Simulation summary

Q: What does r2SCAN give for intermetallic Ca3PtGa3Sn2 [P-62m]?
A: The volume per atom is 22 Å³ per atom.

Q: What does PET-MAD-S 1.6 (machine-learned potential) give for Sc6Bi3TeS2 [C2/m]?
A: The heat of formation is -1.3 eV per atom.

Task: estimate the r2SCAN result for the (110) intermetallic V2MnRu3 surface [P4/mmm] (8.5 Å thick layer) (remark: not the ground state; doubtful).
Answer: density of states within about 0.2 eV of the Fermi energy 0.805 states/eV per atom, spin polarization around the Fermi energy 6.35 % and largest single-site spin moment (m_max) 4.172 μ_B

Task: estimate the HSE06 result for the (10-10) surface of SrNiCu2Ga4 [R-3m] (3.6 Å film).
Answer: vacuum work function 4.0 eV

Q: What does LMBJ give for NaCu3ZrTeSeS2 [Cm]?
A: The orientationally averaged effective hole mass (harmonic average) is 0.926 m0.

Task: estimate the PBEsol result for the (101) intermetallic ScTi2Ga4 surface [I4/mmm] (16.6 Å thick layer).
Answer: vacuum work function 4.5 eV

Q: What does SOGGA give for the (110) intermetallic La2IrPd surface [Fm-3m] (5.0 Å thick layer) (remark: doubtful: it includes the strain energy of another functional's geometry)?
A: The surface energy γ is 0.8 J/m².

Task: estimate the PBEsol result for a (001) film of SrMg2Ag (about 13 Å thick, with Cd for the outermost Mg) (remark: doubtful).
Answer: density of states within about 0.2 eV of the Fermi energy 0.538 states/eV per atom

Q: What does AM05 give for a neutral interstitial N atom in intermetallic Mg2RhIn3 [Pmma] (24-site supercell)?
A: The density of states within about 0.4 eV of the Fermi energy is 0.334 states/eV per atom.

Task: estimate the r2SCAN result for the lithium niobium vanadium sulfide Li2NbVS4 [Amm2].
Answer: calculated band-gap energy 0.3 eV

Q: What does PBEsol give for the calcium manganese mercury oxide Ca4MnHgO6 [C2/m]?
A: The volume per atom is 13 Å³ per atom.

Q: What does MS-B86bl give for P substituting for S (site 4 of 5) in Cd4Hg3S5Se2 [Cm] (substitution level 1/15) (remark: doubtful: it includes the strain energy of another functional's geometry)?
A: The substitutional energy is 1.3 eV.

Task: estimate the PBEsol+D3(BJ) result for KSrCaBiO5 [Imm2] (remark: doubtful: it includes the strain energy of another functional's geometry).
Answer: formation energy referenced to the Immm phases of KSr2BiO5 and KCa2BiO5 8.237 meV per atom

Q: What does r2SCAN give for the (11-20) surface of sodium magnesium copper fluoride NaMgCuF6 [P312] (10.3 Å thick layer) (remark: doubtful: the run may have ended in a false, metastable or unconverged electronic or spin state)?
A: The largest single-site spin moment (m_max) is 1.226 μ_B.

Q: What does PBEsol give for a neutral Ba-on-Sr antisite defect (12-fold site) in intermetallic BaSr2Zn [P4mm] (32 atoms per supercell, pure elements as reference)?
A: The formation enthalpy is 0.1 eV.

Q: What does r2SCAN give for the (100) surface of V4Fe4Ir5 [I4/m] (9.4 Å film) (remark: doubtful)?
A: The total magnetic moment per atom is 0.8 Bohr magnetons per atom.

Q: What does LDA give for a neutral Pt-on-Ca antisite defect in intermetallic Ca2Pt3Cu [R-3m] (24-site supercell)?
A: The density of states within about 0.4 eV of the Fermi energy is 0.459 states/eV per atom.

Q: What does LDA give for PtAg4 [R-3m]?
A: The density of states within about 0.4 eV of the Fermi energy is 0.334 states/eV per atom.

Task: estimate the mBEEF result for a neutral Sn vacancy in Sc2ZnSnN4 [Pm] (32-atom cell).
Answer: calculated HOMO-LUMO energy gap ΔEHL 0.000 eV

Task: estimate the PBEsol result for the (010) intermetallic Pd3Ag4 surface [Immm] (7.9 Å thick layer).
Answer: density of states within about 0.2 eV of the Fermi energy 0.508 states/eV per atom

Q: What does evGW0@r2SCAN give for tetragonal lead titanium oxide?
A: The calculated largest energy gap near the Fermi level is 4.206 eV and the calculated HOMO-LUMO energy gap ΔEHL is 4.206 eV.

Task: estimate the PET-OMat-S (machine-learned potential) result for the cesium rubidium selenide CsRbSe6 [P1].
Answer: heat of formation -0.5 eV per atom

Task: estimate the LDA result for the (11-20) surface of hafnium tungsten titanium carbide Hf2WTiC4 [R3m] (7.9 Å thick layer) (remark: doubtful: it includes the strain energy of another functional's geometry).
Answer: surface energy γ 3.7 J/m²

Q: What does HSE06 give for the (100) intermetallic Sr2Pd2Ga surface [Fdd2] (5.1 Å thick layer)?
A: The calculated band-gap energy is 0.0 eV.